First-principles data

1. tetragonal CdRb2GeTe4 [I-42m, no. 121], on the lattice of Cs2CdGeTe4: HSE average electron effective mass 0.44 m_e
2. rhombohedral Zn3Be2Se3Te2 [R3m, no. 160], at 1 GPa: SOGGA average electron effective mass 0.13 m_e